Computed values

* substitutional Cu at a top-layer Sc site of the Sc-terminated ScSi(010) surface, axes c < a < b: r2SCAN+rVV10 on rescaled rev-vdW-DF2 geometries (remark: the same calculation in rev-vdW-DF2 missed its lab check on pure metals; reference state: run without spin, though it may be magnetic) segregation energy ΔE_seg referenced to a like site 4.8 Å beneath the surface (negative values favour this site) -0.86 eV
* pre-reactive complex for the silylation reaction CuCl + SiHCl3 → Cu(SiCl3) + HCl in the gas phase, spin singlet: ωB97X-D3(BJ) S − S(separated reactants) at 298 K and 1 bar -129.0 J/(mol K), r(Cu–Cl) for the extra bond linking the two reactants 2.22 Å, order of the additional copper-chlorine bond between the two reacting species from Mayer analysis 0.48, sum of Hirshfeld atomic charges Σq over the fragment from reactant 1 -0.18 e